Relaxed structures from a DFT study of these cases:
- an O vacancy with added F near the interface of Al2SiO5 on GaN(0001)
- an O vacancy near the interface of Al2SiO5 on GaN(0001)

They can include metastable forms and reference structures, such as a clean host or a free molecule. Learned potentials proposed many of the starting structures, and made any amorphous part.

A periodic cell (Al30FGa75H4N75O76Si15, charge -1), relaxed in r2SCAN:
276
Lattice="11.4785 0 0 -0.4415 11.47 0 0.5053 -0.5656 23.5528" pbc="T T T"
N 0.487 1.686 0.027
N 1.009 10.149 0.029
N 3.598 0.907 0.097
N 8.075 5.568 0.087
N 10.284 7.857 0.057
N 7.243 8.662 0.076
N 9.396 10.893 0.099
Ga 8.438 0.713 0.539
Ga 3.673 7.548 0.529
Ga 5.386 1.473 0.588
Ga 2.279 2.239 0.628
Ga 10.685 3.001 0.626
Ga 7.583 3.739 0.565
Ga 4.528 4.519 0.558
Ga 1.456 5.29 0.55
Ga 9.887 6.018 0.6
Ga 6.715 6.868 0.617
Ga 0.585 8.35 0.638
Ga 5.846 9.879 0.586
Ga 2.829 10.549 0.593
Ga 8.956 9.1 0.727
Ga -0.307 11.405 0.696
N 8.478 0.69 2.521
N 7.61 3.748 2.535
N 4.522 4.506 2.548
N 1.443 5.298 2.543
N 3.63 7.566 2.533
N 5.401 1.449 2.554
N 2.3 2.211 2.586
N 10.694 2.98 2.584
N 9.835 6.047 2.569
N 6.738 6.822 2.585
N 0.568 8.338 2.581
N 5.849 9.885 2.564
N 2.763 10.616 2.567
N -0.331 11.388 2.625
N 8.96 9.108 2.651
Ga 6.722 0.186 3.2
Ga 3.634 0.933 3.192
Ga 0.544 1.712 3.226
Ga 8.922 2.473 3.179
Ga 5.84 3.242 3.171
Ga 2.759 4.008 3.172
Ga 11.161 4.772 3.181
Ga 8.058 5.535 3.177
Ga 4.959 6.294 3.158
Ga 1.892 7.059 3.205
Ga 10.285 7.82 3.224
Ga 7.166 8.603 3.206
Ga 4.085 9.342 3.183
Ga 1.01 10.118 3.226
Ga 9.369 10.905 3.225
N 8.931 2.467 5.14
N 5.84 3.239 5.135
N 2.749 3.993 5.145
N 11.152 4.761 5.143
N 8.056 5.528 5.143
N 4.954 6.294 5.129
N 6.728 0.183 5.162
N 3.629 0.934 5.16
N 0.545 1.698 5.185
N 1.875 7.063 5.165
N 10.277 7.83 5.179
N 7.165 8.597 5.167
N 4.075 9.352 5.153
N 0.992 10.122 5.183
N 9.375 10.893 5.178
Ga 11.582 -0.085 5.822
Ga 8.493 0.693 5.795
Ga 5.393 1.46 5.772
Ga 2.314 2.216 5.8
Ga 10.697 2.982 5.774
Ga 7.606 3.742 5.764
Ga 4.514 4.516 5.764
Ga 1.437 5.274 5.778
Ga 9.828 6.036 5.766
Ga 6.716 6.801 5.76
Ga 3.647 7.567 5.786
Ga 0.564 8.341 5.816
Ga 8.935 9.1 5.79
Ga 5.833 9.864 5.792
Ga 2.758 10.621 5.813
N 8.502 0.687 7.748
N 5.382 1.464 7.725
N 10.699 2.977 7.732
N 7.605 3.733 7.723
N 4.502 4.513 7.723
N 1.435 5.274 7.734
N 9.834 6.036 7.716
N 6.707 6.793 7.716
N 3.645 7.562 7.738
N 8.935 9.09 7.749
N 11.569 -0.097 7.795
N 2.305 2.204 7.776
N 0.573 8.356 7.776
N 5.824 9.865 7.75
N 2.749 10.616 7.784
Ga 6.717 0.196 8.332
Ga 8.055 5.533 8.306
Ga 3.642 0.924 8.4
Ga 0.524 1.697 8.385
Ga 8.94 2.474 8.371
Ga 5.824 3.249 8.354
Ga 2.751 4.005 8.382
Ga 11.154 4.757 8.35
Ga 4.946 6.282 8.392
Ga 1.891 7.054 8.383
Ga 10.28 7.82 8.357
Ga 7.157 8.575 8.352
Ga 4.065 9.325 8.424
Ga 9.349 10.863 8.421
Ga 0.993 10.136 8.464
N 8.073 5.544 10.237
N 6.71 0.222 10.257
N 8.949 2.487 10.336
N 5.815 3.264 10.303
N 11.163 4.747 10.305
N 1.896 7.045 10.319
N 10.312 7.806 10.299
N 7.14 8.559 10.292
N 3.641 0.916 10.372
N 0.5 1.687 10.353
N 2.734 3.999 10.354
N 4.936 6.26 10.351
N 4.057 9.296 10.385
N 9.301 10.847 10.407
N 0.98 10.167 10.483
Ga 5.409 1.464 10.924
Ga 2.285 2.198 10.875
Ga 7.597 3.789 10.857
Ga 9.83 6.033 10.854
Ga 6.714 6.773 10.89
Ga 0.586 8.318 10.941
Ga 5.841 9.876 10.871
Ga 11.483 -0.073 11.032
Ga 8.431 0.712 10.957
Ga 10.699 2.999 10.98
Ga 4.497 4.508 11.027
Ga 1.425 5.293 10.954
Ga 8.905 9.004 10.999
Ga 3.636 7.515 11.114
Ga 2.812 10.599 11.116
H 8.989 8.589 12.467
O 5.979 10.326 12.583
O 2.237 2.045 12.742
O 7.572 3.823 12.706
O 9.784 5.658 12.7
O 6.823 6.396 12.677
O 1 8.196 12.746
O 8.325 1.084 12.83
O 5.462 1.804 12.788
O 11.076 0.357 12.877
O 11.106 3.141 12.895
O 4.151 4.172 12.877
O 1.158 5.45 12.853
O 3.563 7.064 12.895
O 3.28 10.55 12.895
Al 7.104 2.264 13.443
Al 0.609 1.744 13.514
Al 11.124 4.819 13.504
Al 8.182 5.427 13.505
Al 3.871 2.213 13.561
Al 9.496 0.162 13.844
Al 2.14 6.637 13.782
O 8.13 10.075 13.961
Si 6.444 10.071 14.064
Si 0.563 8.816 14.178
Al 6.344 7.04 14.29
Si 4.269 4.754 14.423
O 10.494 8.901 14.4
Si 2.866 10.82 14.415
O 1.346 10.191 14.479
O 8.126 7.034 14.6
O 5.932 8.651 14.612
O 3.489 0.928 14.724
O 5.531 5.606 14.842
Al 8.846 8.627 14.806
O 8.732 4.497 14.895
O 6.475 -0.272 15.112
O 7.054 2.511 15.11
O 4.133 3.219 15.05
O 2.898 5.44 15.069
O 1.139 7.515 15.063
O 0.802 1.617 15.171
O 11.16 5.242 15.28
O 9.684 0.766 15.406
O 3.562 10.267 15.845
Si 9.732 4.747 16.065
Al 0.101 6.736 16.442
O 8.661 9.235 16.371
Al 3.782 2.241 16.577
Si 6.671 2.475 16.626
Al 5.213 11.01 16.633
Al 1.106 0.92 16.663
O 5.38 1.434 16.83
O 9.998 3.35 16.896
Al 2.601 4.874 16.891
O 0.791 10.64 16.948
Al 9.487 1.282 16.982
O 1.476 3.504 16.973
O 9.691 6.083 17.022
O 2.749 1.001 17.323
O 11.161 8.176 17.323
O 6.456 3.815 17.441
O 1.478 6.173 17.418
Al 2.671 10.627 17.419
O 7.811 1.625 17.506
O 3.906 3.807 17.515
O 6.741 6.85 17.696
O 6.522 10.066 17.658
Al 11.53 3.231 17.833
O 3.945 6.676 17.768
Si 8.137 9.675 17.777
O 11.242 1.375 17.922
Si 0.398 9.416 17.966
O 9.361 -0.303 18.172
O 2.02 9.021 18.201
O 4.233 10.758 18.205
Al 8.417 6.737 18.28
Si 5.381 6.917 18.548
Al 2.439 7.28 18.485
Al 5.244 3.957 18.783
O 8.46 8.469 18.808
Al 5.498 10.089 19.231
O 11.2 10.125 19.216
Al 10.706 0.073 19.273
Al 7.442 1.661 19.305
O 11.164 4.069 19.285
O 8.747 5.352 19.395
O 5.08 8.327 19.373
O 8.965 2.56 19.648
O 5.508 5.602 19.553
O 7.091 -0.01 19.766
O 6.098 2.654 19.751
Si 9.624 4.105 19.828
F 3.794 3.775 19.977
O 2.041 6.906 20.095
O 10.67 0.871 20.891
O 5.377 10.142 21.137
O 1.414 2.578 21.231
O 1.737 -0.393 21.273
O 9.351 7.521 21.301
O 10.012 3.743 21.418
O 11.446 5.943 21.378
O 6.408 7.502 21.388
O 0.298 8.595 21.45
O 2.967 9.025 21.351
O 8.035 10.05 21.385
Si 7.196 -0.419 21.485
O 7.54 1.512 21.465
Al 9.368 2.037 21.545
O 6.559 4.276 21.535
O 2.191 4.778 21.499
Al 5.746 5.838 21.476
Si 2.524 6.368 21.527
O 4.127 6.664 21.483
Al 4.686 8.476 21.502
O 4.589 2.147 21.646
Si 6.125 2.706 21.593
Al 3.13 3.207 21.557
Al 0.408 4.238 21.589
Al 0.858 1.004 21.716
Al 7.905 8.315 21.733
Si 10.828 7.328 21.834
Si 1.553 9.578 21.802
H 4.128 0.414 22.63
H 8.571 4.994 22.62
H 9.879 10.266 22.632
N 7.163 -0.352 23.364
N 9.45 1.909 23.447
N 2.336 6.57 23.367
N 6.34 2.649 23.49
N 3.25 3.424 23.532
N 11.69 4.173 23.533
N 5.513 5.725 23.529
N 4.648 8.743 23.496

A periodic cell (Al30FGa75H4N75O76Si15, charge -1), relaxed in r2SCAN:
276
Lattice="11.4785 0 0 -0.4415 11.47 0 0.5053 -0.5656 23.5528" pbc="T T T"
N 0.42 1.692 0.047
N 2.653 3.992 0.008
N 11.111 4.763 0.03
N 0.968 10.185 0.041
N 3.549 0.944 0.051
N 8.016 5.587 0.11
N 10.242 7.875 0.09
N 7.191 8.678 0.099
N 9.346 10.9 0.114
Ga 8.39 0.715 0.569
Ga 5.339 1.49 0.576
Ga 2.21 2.243 0.643
Ga 10.619 3.015 0.649
Ga 7.513 3.754 0.554
Ga 4.443 4.524 0.566
Ga 1.387 5.318 0.582
Ga 9.822 6.044 0.639
Ga 6.66 6.883 0.635
Ga 3.636 7.575 0.557
Ga 5.802 9.899 0.605
Ga 2.792 10.577 0.591
Ga 0.536 8.391 0.669
Ga 8.905 9.112 0.746
Ga -0.363 11.415 0.721
N 8.44 0.703 2.536
N 5.36 1.469 2.536
N 7.561 3.761 2.522
N 4.477 4.519 2.545
N 3.597 7.587 2.544
N 2.259 2.221 2.589
N 10.651 2.995 2.597
N 1.401 5.32 2.561
N 9.791 6.068 2.593
N 6.693 6.839 2.594
N 0.532 8.364 2.601
N 5.81 9.906 2.574
N 2.731 10.641 2.561
N -0.371 11.404 2.64
N 8.921 9.127 2.664
Ga 6.682 0.207 3.207
Ga 3.599 0.953 3.201
Ga 0.504 1.728 3.24
Ga 8.877 2.49 3.185
Ga 5.797 3.258 3.175
Ga 2.716 4.021 3.179
Ga 11.119 4.788 3.194
Ga 8.013 5.548 3.183
Ga 4.919 6.306 3.169
Ga 1.857 7.081 3.216
Ga 10.248 7.842 3.24
Ga 7.127 8.621 3.214
Ga 4.049 9.365 3.193
Ga 0.98 10.144 3.238
Ga 9.331 10.921 3.244
N 8.905 2.485 5.139
N 5.815 3.255 5.131
N 2.725 4.008 5.141
N 11.129 4.777 5.146
N 8.03 5.542 5.139
N 4.928 6.309 5.13
N 6.703 0.205 5.162
N 3.609 0.957 5.161
N 0.525 1.717 5.189
N 1.853 7.083 5.165
N 10.254 7.851 5.183
N 7.142 8.617 5.165
N 4.052 9.375 5.154
N 0.974 10.149 5.184
N 9.354 10.915 5.186
Ga 11.563 -0.064 5.832
Ga 8.471 0.713 5.804
Ga 5.372 1.479 5.783
Ga 2.292 2.235 5.811
Ga 10.673 2.997 5.777
Ga 7.582 3.757 5.767
Ga 4.488 4.529 5.766
Ga 1.416 5.291 5.776
Ga 9.805 6.054 5.761
Ga 6.694 6.82 5.756
Ga 3.624 7.588 5.788
Ga 0.546 8.365 5.812
Ga 8.911 9.121 5.793
Ga 5.814 9.885 5.793
Ga 2.739 10.646 5.82
N 5.378 1.481 7.73
N 10.691 2.987 7.725
N 7.598 3.746 7.717
N 4.49 4.524 7.716
N 1.429 5.291 7.72
N 9.829 6.055 7.702
N 6.703 6.816 7.7
N 3.637 7.586 7.733
N 8.927 9.115 7.742
N 5.824 9.886 7.744
N 11.567 -0.072 7.796
N 8.496 0.706 7.752
N 2.299 2.227 7.78
N 0.57 8.384 7.759
N 2.745 10.645 7.781
Ga 6.715 0.213 8.341
Ga 11.148 4.768 8.335
Ga 8.048 5.55 8.287
Ga 10.279 7.845 8.332
Ga 7.155 8.594 8.349
Ga 3.637 0.951 8.413
Ga 0.521 1.72 8.4
Ga 8.938 2.493 8.38
Ga 5.819 3.269 8.356
Ga 2.739 4.029 8.397
Ga 4.944 6.297 8.367
Ga 1.876 7.071 8.369
Ga 4.064 9.355 8.412
Ga 9.353 10.884 8.422
Ga 0.992 10.159 8.463
N 8.078 5.56 10.205
N 6.727 0.233 10.265
N 8.962 2.501 10.343
N 5.824 3.286 10.299
N 11.161 4.75 10.268
N 4.953 6.274 10.306
N 1.884 7.063 10.292
N 10.328 7.837 10.258
N 7.158 8.578 10.286
N 3.656 0.949 10.381
N 0.515 1.713 10.363
N 2.726 4.031 10.366
N 4.075 9.338 10.363
N 9.332 10.866 10.401
N 0.999 10.194 10.47
Ga 7.608 3.812 10.842
Ga 9.849 6.061 10.79
Ga 8.461 0.717 10.947
Ga 5.434 1.486 10.923
Ga 2.295 2.229 10.905
Ga 6.723 6.786 10.864
Ga 0.593 8.345 10.931
Ga 5.858 9.889 10.883
Ga 11.514 -0.046 11.042
Ga 10.716 3.025 11.011
Ga 4.5 4.537 11.023
Ga 1.391 5.318 10.972
Ga 3.646 7.543 11.018
Ga 8.931 9.019 10.983
Ga 2.825 10.626 11.112
H 9.092 8.635 12.451
O 9.807 5.754 12.603
O 6.855 6.387 12.64
O 6.073 10.289 12.601
O 7.632 3.823 12.699
O 1.041 8.284 12.724
O 8.409 1.03 12.829
O 5.557 1.79 12.792
O 2.29 2.04 12.772
O 1.041 5.525 12.831
O 3.614 7.101 12.765
O 11.156 0.355 12.901
O 11.155 3.159 12.908
O 4.232 4.128 12.853
O 3.32 10.604 12.888
Al 7.207 2.242 13.409
Al 8.256 5.437 13.439
Al 3.955 2.269 13.527
Al 0.658 1.774 13.577
Al 10.999 4.843 13.596
Al 2.215 6.625 13.656
Al 9.576 0.077 13.826
O 8.228 9.972 13.993
Si 6.543 10 14.076
Si 0.672 8.85 14.191
Al 6.373 6.994 14.259
Si 4.262 4.779 14.414
Si 2.929 10.858 14.415
O 10.609 8.819 14.493
O 1.398 10.259 14.513
O 9.255 4.496 14.621
O 8.161 6.952 14.578
O 5.983 8.601 14.622
O 3.645 0.965 14.733
O 2.887 5.469 14.816
O 5.575 5.574 14.825
Al 8.95 8.512 14.85
O 4.235 3.238 15.042
O 1.431 7.601 15.022
O 6.615 -0.347 15.147
O 7.343 2.475 15.078
O 0.9 1.666 15.241
O 9.793 0.583 15.42
O 11.315 5.38 15.43
O 3.631 10.26 15.822
Si 9.824 4.836 16.088
Al 3.998 2.105 16.426
Al 0.69 6.649 16.358
O 8.688 9.073 16.431
Si 6.898 2.378 16.567
Al 5.279 10.907 16.62
Al 1.221 1.143 16.825
O 5.588 1.371 16.771
O 10.003 3.448 16.89
Al 9.49 0.786 17.031
O 9.324 6.022 17.008
O 0.831 10.713 17.069
O 2.93 0.965 17.265
O 6.701 3.764 17.325
O 11.453 7.984 17.262
Al 2.711 10.613 17.399
O 7.951 1.513 17.532
O 1.356 2.995 17.51
O 4.058 3.593 17.57
O 1.647 5.845 17.629
O 6.513 9.917 17.688
O 3.95 6.812 17.84
O 6.641 6.78 17.778
Si 8.098 9.452 17.827
Si 0.466 9.349 17.932
O 11.044 1.208 18.027
Al 11.209 3.049 18.037
Al 2.474 4.258 17.976
O 2.09 9.001 18.213
O 4.277 10.735 18.189
Al 8.306 6.604 18.316
O 8.874 10.908 18.262
Al 5.514 3.986 18.585
Si 5.32 6.931 18.65
Al 2.443 7.247 18.564
O 8.401 8.302 18.894
O 11.148 9.909 19.195
Al 7.443 1.637 19.302
Al 5.491 10.082 19.258
Al 10.662 -0.139 19.362
O 11.05 4.08 19.402
O 8.601 5.327 19.533
O 5.082 8.336 19.518
O 5.377 5.51 19.576
O 8.923 2.554 19.72
O 6.128 2.709 19.694
F 2.865 3.924 19.652
O 7.07 -0.017 19.754
Si 9.511 4.118 19.95
O 1.971 6.918 20.169
O 10.588 0.785 20.927
O 5.317 10.2 21.17
O 1.658 -0.38 21.258
O 1.249 2.613 21.303
O 9.308 7.579 21.348
O 4.475 2.514 21.44
O 11.314 5.944 21.394
O 6.374 7.48 21.431
O 2.925 9.049 21.373
O 7.976 10.063 21.39
Si 7.148 -0.39 21.505
O 7.448 1.504 21.466
O 9.904 3.728 21.523
O 6.639 4.33 21.528
Al 5.709 5.834 21.537
O 4.085 6.666 21.502
Al 4.653 8.498 21.505
O 0.267 8.596 21.493
Al 9.3 2.002 21.572
Si 6.084 2.81 21.556
Al 2.921 3.289 21.599
O 2.077 4.846 21.639
Si 2.478 6.421 21.604
Al 0.763 1 21.749
Al 11.754 4.264 21.654
Al 7.85 8.329 21.757
Si 1.506 9.599 21.817
Si 10.773 7.349 21.87
H 4.054 0.398 22.582
H 8.517 5.022 22.644
H 9.827 10.274 22.648
N 7.122 -0.337 23.38
N 6.247 2.669 23.438
N 2.296 6.619 23.419
N 9.382 1.904 23.467
N 5.455 5.723 23.54
N 4.61 8.763 23.501

A periodic cell (Al30FGa75H4N75O76Si15, charge -1), relaxed in r2SCAN:
276
Lattice="11.4785 0 0 -0.4415 11.47 0 0.5053 -0.5656 23.5528" pbc="T T T"
N 3.611 0.907 0.023
N 7.252 8.604 0.042
N 1.009 10.116 0.027
N 0.475 1.638 0.06
N 8.094 5.552 0.087
N 10.296 7.835 0.059
N 9.394 10.861 0.077
Ga 8.471 0.717 0.5
Ga 5.399 1.496 0.5
Ga 4.488 4.491 0.526
Ga 3.643 7.52 0.517
Ga 2.265 2.207 0.623
Ga 10.705 2.988 0.642
Ga 7.604 3.733 0.572
Ga 1.456 5.241 0.567
Ga 9.896 5.997 0.612
Ga 6.705 6.819 0.618
Ga 0.606 8.306 0.636
Ga 5.853 9.824 0.553
Ga 2.831 10.545 0.575
Ga 8.951 9.07 0.718
Ga -0.312 11.36 0.715
N 8.483 0.682 2.483
N 5.409 1.44 2.482
N 7.617 3.737 2.533
N 4.512 4.489 2.522
N 1.445 5.278 2.543
N 3.625 7.555 2.52
N 5.856 9.876 2.523
N 2.767 10.611 2.543
N 2.305 2.189 2.574
N 10.702 2.969 2.59
N 9.84 6.034 2.571
N 6.734 6.804 2.578
N 0.576 8.321 2.574
N 8.959 9.094 2.636
N -0.333 11.366 2.633
Ga 5.839 3.229 3.148
Ga 4.952 6.276 3.149
Ga 6.724 0.182 3.166
Ga 3.649 0.923 3.175
Ga 0.549 1.694 3.229
Ga 8.926 2.461 3.178
Ga 2.761 3.986 3.175
Ga 11.163 4.759 3.196
Ga 8.059 5.525 3.182
Ga 1.895 7.043 3.208
Ga 10.289 7.811 3.224
Ga 7.164 8.589 3.197
Ga 4.088 9.333 3.164
Ga 1.018 10.103 3.226
Ga 9.362 10.892 3.222
N 6.729 0.183 5.13
N 3.637 0.93 5.141
N 8.935 2.462 5.135
N 5.84 3.231 5.114
N 2.751 3.985 5.14
N 11.154 4.756 5.148
N 8.056 5.526 5.139
N 4.955 6.288 5.116
N 4.08 9.351 5.132
N 0.549 1.693 5.182
N 1.875 7.057 5.16
N 10.276 7.828 5.173
N 7.164 8.595 5.151
N 0.997 10.118 5.177
N 9.373 10.892 5.169
Ga 11.583 -0.089 5.823
Ga 8.49 0.69 5.796
Ga 5.396 1.456 5.769
Ga 2.32 2.207 5.803
Ga 10.7 2.975 5.784
Ga 7.605 3.736 5.76
Ga 4.517 4.51 5.761
Ga 1.441 5.268 5.784
Ga 9.828 6.032 5.768
Ga 6.714 6.801 5.76
Ga 3.649 7.566 5.778
Ga 0.566 8.338 5.818
Ga 8.932 9.101 5.789
Ga 5.836 9.867 5.783
Ga 2.764 10.62 5.809
N 8.499 0.694 7.747
N 5.381 1.465 7.721
N 10.704 2.979 7.739
N 7.605 3.735 7.714
N 4.506 4.519 7.716
N 1.438 5.277 7.731
N 9.834 6.036 7.711
N 6.71 6.806 7.712
N 3.645 7.572 7.724
N 8.932 9.104 7.743
N 5.83 9.876 7.738
N 11.571 -0.088 7.791
N 2.31 2.205 7.772
N 0.569 8.36 7.773
N 2.752 10.621 7.776
Ga 6.717 0.204 8.349
Ga 8.053 5.536 8.305
Ga 10.268 7.825 8.349
Ga 3.641 0.926 8.416
Ga 0.533 1.701 8.404
Ga 8.94 2.48 8.379
Ga 5.824 3.252 8.355
Ga 2.754 4.006 8.386
Ga 11.157 4.763 8.36
Ga 4.945 6.295 8.388
Ga 1.894 7.059 8.381
Ga 7.157 8.591 8.362
Ga 4.074 9.333 8.42
Ga 9.354 10.877 8.429
Ga 0.994 10.144 8.464
N 8.069 5.55 10.232
N 6.707 0.242 10.274
N 8.95 2.502 10.344
N 5.813 3.273 10.298
N 2.739 4.012 10.345
N 11.169 4.763 10.314
N 4.934 6.294 10.339
N 1.892 7.062 10.312
N 10.283 7.815 10.278
N 7.146 8.588 10.305
N 3.631 0.917 10.389
N 0.515 1.702 10.372
N 4.075 9.312 10.368
N 9.312 10.877 10.41
N 0.977 10.18 10.475
Ga 5.391 1.482 10.947
Ga 2.302 2.223 10.922
Ga 7.589 3.8 10.863
Ga 9.825 6.045 10.858
Ga 6.715 6.792 10.879
Ga 0.558 8.329 10.909
Ga 5.842 9.899 10.912
Ga 8.433 0.728 10.978
Ga 10.705 3.011 10.987
Ga 4.506 4.538 11.017
Ga 1.44 5.308 10.965
Ga 8.913 9.033 11.008
Ga 11.492 -0.053 11.065
Ga 3.626 7.545 11.117
Ga 2.813 10.587 11.121
H 9.059 8.72 12.497
O 6.021 10.379 12.621
O 7.534 3.835 12.714
O 9.782 5.665 12.704
O 6.86 6.44 12.662
O 0.786 8.16 12.702
O 5.422 1.817 12.803
O 2.25 2.115 12.786
O 4.176 4.354 12.826
O 11.094 0.383 12.929
O 8.335 1.105 12.851
O 11.104 3.152 12.893
O 1.196 5.434 12.871
O 3.517 7.188 12.905
O 3.303 10.342 12.878
Al 7.071 2.269 13.44
Al 11.136 4.829 13.49
Al 8.176 5.428 13.52
Al 0.632 1.79 13.555
Al 3.863 2.13 13.725
Al 2.216 6.558 13.838
Al 9.497 0.2 13.9
Si 6.434 10.106 14.121
O 8.127 10.111 14.053
Si 0.505 8.742 14.162
Al 6.355 7.063 14.269
Si 4.371 4.717 14.404
O 1.31 10.108 14.418
Si 2.845 10.684 14.377
O 3.369 0.769 14.647
O 8.123 7.025 14.628
O 5.944 8.664 14.624
O 10.474 8.812 14.574
O 5.604 5.621 14.84
O 8.76 4.438 14.863
Al 8.803 8.629 14.884
O 4.261 3.238 15.032
O 1.153 7.465 15.041
O 7.049 2.34 15.117
O 3.012 5.451 15.102
O 6.41 -0.275 15.191
O 0.769 1.776 15.241
O 11.193 5.193 15.279
O 9.73 0.745 15.486
O 3.521 10.194 15.859
Si 9.747 4.709 16.039
Al 0.107 6.699 16.413
O 8.584 9.21 16.459
Al 1.044 0.773 16.566
Si 6.593 2.434 16.61
Al 5.549 -0.337 16.689
O 0.669 10.507 16.818
O 10.114 3.329 16.865
Al 2.855 5.006 16.931
Al 9.46 1.37 17.025
O 5.243 1.541 17.035
O 9.667 6.065 16.957
O 1.866 3.42 17.237
O 6.706 3.91 17.213
O 2.603 0.841 17.42
O 1.496 6.118 17.373
O 11.144 8.057 17.42
Al 2.619 10.55 17.398
O 7.743 1.59 17.53
Al 3.434 2.378 17.735
O 3.907 6.682 17.707
O 6.699 6.803 17.725
Al 11.702 3.191 17.766
O 4.139 4.033 17.755
O 6.5 10.133 17.785
O 11.288 1.355 17.905
Si 0.333 9.378 17.944
Si 8.106 9.698 17.865
Al 8.422 6.736 18.222
O 1.969 9.012 18.181
O 4.161 10.763 18.238
O 9.33 -0.29 18.255
Al 2.381 7.285 18.431
Si 5.323 6.949 18.543
Al 5.702 4.184 18.594
O 8.419 8.438 18.855
O 11.275 4.12 19.166
Al 5.424 10.096 19.249
O 11.198 10.143 19.192
Al 10.73 0.114 19.255
O 8.783 5.313 19.288
O 4.989 8.331 19.345
Al 7.518 1.73 19.374
O 9.146 2.544 19.439
F 3.173 2.419 19.521
O 6.221 2.868 19.641
O 5.443 5.643 19.578
Si 9.724 4.092 19.675
O 7.058 0.088 19.968
O 2.063 6.946 20.047
O 10.644 0.856 20.908
O 5.343 10.043 21.117
O 2.337 4.677 21.235
O 1.715 -0.391 21.288
O 1.309 2.549 21.322
O 10.091 3.805 21.3
O 9.396 7.301 21.3
O 2.94 9.051 21.337
O 8.039 9.87 21.337
O 7.676 1.944 21.351
O 6.367 7.499 21.37
O 0.247 8.619 21.443
Al 9.438 2.124 21.542
O 4.711 2.479 21.519
Al 3.074 3.071 21.454
O 6.715 4.467 21.525
Al 5.693 5.872 21.516
O 0.273 5.989 21.463
Si 2.442 6.298 21.467
O 4.063 6.661 21.488
Al 4.617 8.427 21.496
Si 6.752 10.817 21.488
Si 6.282 2.914 21.559
Al 0.455 4.2 21.574
Al 7.943 8.148 21.687
Al 0.791 0.959 21.763
Si 1.527 9.576 21.8
Si 10.884 7.292 21.852
H 4.1 0.353 22.555
H 8.561 4.986 22.619
H 9.9 10.221 22.61
N 7.192 -0.345 23.265
N 2.324 6.489 23.34
N 9.483 1.922 23.438
N 6.367 2.691 23.457
N 3.212 3.368 23.487
N 11.694 4.156 23.515
N 5.486 5.707 23.527
N 4.636 8.722 23.483
